Simulation summary

compound  space group  functional  formation energy per atom [eV per atom]
Cu2WSe4  I-42m, no. 121  r²SCAN  -0.40
In4Te7Cl2  P2/m, no. 10  r²SCAN+rVV10  -0.56